At the HSE06 hybrid DFT level, InAl2BN4 (P-42m) (+3.6% uniaxial strain along [001]) shows a calculated smallest direct gap of 3.411 eV.

According to r2SCAN meta-GGA, Cd3 Se2 Te2 Zn1 (Cmm2) has a lowest optical phonon at the zone centre (negative if imaginary) of 37.72 cm⁻¹, a mean lattice thermal conductivity at 300 K of 4.137 W/(m K) and a mean lattice thermal conductivity at 300 K with a single isotope of each element of 4.190 W/(m K).